{"formula": "the gas-phase reaction Hf(hmds)(OMe)3 → Hf(OMe)3 + hmds", "case": "hmds: bis(trimethylsilyl)amido", "xc": "a collision-limit estimate on CCSD(T)//PBE0-D3(BJ)", "remark": "not checked against measurements", "log10 k∞ (s⁻¹), upper bound, 200 °C": -30.4, "log10 k∞ (s⁻¹), upper bound, 300 °C": -21.2, "log10 k∞ (s⁻¹), upper bound, 400 °C": -14.7}